DFT-PBE run on ThNi [#62] finished: E_form = -0.4 eV atom⁻¹
r²SCAN+rVV10 run on PbTeI₂ [#11] finished: E_form = -0.4 eV atom⁻¹